DFT-PBEsol run on ScInAlGaO6 [No. 8] finished: electron band mass = 0.34 m₀
PBE+D3(BJ) run on Na4MgTe2BrCl [No. 107] finished: electron band mass = 0.34 m₀
revPBE run on Pt9Ga2Sn [No. 164] finished: calculated band gap Eg = 0.00 eV
WC run on rhombohedral Al4C3, neutral C vacancy (5-fold site), in-plane strain: +1.5% biaxial, plane: (0001), cell size: 49 atoms, μ_Al at the Al-rich limit (remark: doubtful: it includes the strain energy of another functional's geometry) finished: ΔEf = 2.64 eV
DFT (LDA) run on InAl2N3 [No. 8], Si atom occupying an In lattice site (site 1 of 2), doped with 25% silicon finished: calculated largest eigenvalue gap in the neighborhood of the Fermi level = 2.131 eV, calculated HOMO-LUMO energy gap ΔEHL = 0.000 eV
DFT (LDA) run on ScInGa2O6 [R3], neutral Ga vacancy (site 2 of 2), 40-atom cell, from the pure elements (remark: doubtful: it includes the strain energy of another functional's geometry) finished: ΔEf = 9.38 eV
DFT-PBE run on cuprostibite (Cu2Sb), (001) slab, 18.4 Å thick finished: mean nearest-neighbour distance = 2.614 Å, film thickness (nucleus to nucleus) = 16.18 Å, shortest interatomic distance = 2.538 Å
DFT-PBE run on EuS [No. 225] (remark: doubtful) finished: mean density of states in a window of roughly ±0.2 eV centred on EF = 0.707 states/eV per atom, spin polarization ratio near the Fermi energy = 81.03 %